First-principles data

Formula, Symmetry, Method, Energy of formation [eV/atom]
monoclinic Na2Y2SnS6, C2/m, r²SCAN, -1.65
rhombohedral KYNb6Br18, R3, r2SCAN+rVV10, -1.33